[r²SCAN] LiHoP4O12 (C2/c), at 600 K: median free path (heat carriers) = 9.7 nm, median speed (heat carriers) = 2.9 km/s, median lifetime (heat carriers) = 3.4 ps
[r²SCAN] scheelite-type barium molybdate(VI), evaluated at temperature T = 600 K: median free path (heat carriers) = 6.9 nm, median speed (heat carriers) = 2.2 km/s, median lifetime (heat carriers) = 2.7 ps